First-principles data

Formula, Case, Functional, Remark, Shortest adsorbate–surface C–Ru distance [Å]
"COS on a (2×2)-O overlayer at hcp hollows on Ru(0001), θ_O = 1/4 ML", "molecular adsorption, coverage 0.99 nm⁻²", vdW-DF2, "partly dissociated, with a bond stretched by over 18%; at best metastable, as a reacted form is lower in r2SCAN+rVV10", 2.07